Fe2N (P-31m) | r2SCAN (remark: doubtful: it includes the strain energy of another functional's geometry) | E_f: 0.09 eV atom⁻¹; vs lab value: Fe2N (phase not stated): formation enthalpy -0.013 eV/atom (298 K)